{"compound": "La4AsPSe2", "space_group": "C2, no. 5", "method": "PET-OMAD-S (machine-learned potential)", "formation energy [eV per atom]": -1.7}
{"compound": "BaAgCuSeS", "space_group": "C2/m, no. 12", "method": "DFT-HSE06", "formation energy [eV per atom]": -1.0}
{"compound": "La4Au6CuAgAl8", "space_group": "I-42m", "method": "GAM", "formation energy [eV per atom]": -0.2}
{"compound": "TiTa2Nb2", "space_group": "C2/m, no. 12", "method": "DFT-r2SCAN", "formation energy [eV per atom]": 0.0}
{"compound": "Sc5PdNi4", "space_group": "P4/mmm, no. 123", "method": "BEEF-vdW", "remark": "doubtful: it includes the strain energy of another functional's geometry", "formation energy [eV per atom]": -0.6}
{"compound": "Nb3Si5C8", "space_group": "P3m1, no. 156", "method": "DFT (LDA)", "remark": "doubtful: it includes the strain energy of another functional's geometry", "formation energy [eV per atom]": 0.1}
{"compound": "Sb4SiSe8", "space_group": "F-43m, no. 216", "method": "DFT-HSE06", "formation energy [eV per atom]": -0.3}
{"compound": "triclinic BiNbO4", "method": "optB88-vdW", "remark": "doubtful: it includes the strain energy of another functional's geometry", "formation energy [eV per atom]": -2.3}
{"compound": "Ca3Cu7MgZn", "space_group": "R-3m, no. 166", "method": "MS-PBEl", "remark": "doubtful: it includes the strain energy of another functional's geometry", "formation energy [eV per atom]": -0.1}
{"compound": "Hg4S3Se", "space_group": "Pmn21, no. 31", "method": "DFT-PBEsol", "formation energy [eV per atom]": -0.2}
{"compound": "SrMgAu5", "space_group": "I-4m2, no. 119", "method": "vdW-DF-cx", "remark": "doubtful: it includes the strain energy of another functional's geometry", "formation energy [eV per atom]": -0.5}
{"compound": "MgLaRhGe2", "space_group": "I-4m2, no. 119", "method": "DFT-PBEsol", "formation energy [eV per atom]": -0.7}